{"compound": "aminated m-HfO2(001) bearing 3.8 μ-NH2 and 3.8 μ-OH per nm²", "system": "recoil ejection of H from the surface, T = 0 K, cell area A = 1.06 nm², outward recoil ⊥ surface, outermost H bound to 1 surface N", "method": "r2SCAN meta-GGA", "initial length of the H–N bond to the surface [Å]": 1.02, "Bader charge on the kicked H atom before the kick [e]": 0.41, "average Bader charge on the bonded N neighbours prior to recoil [e]": -1.41}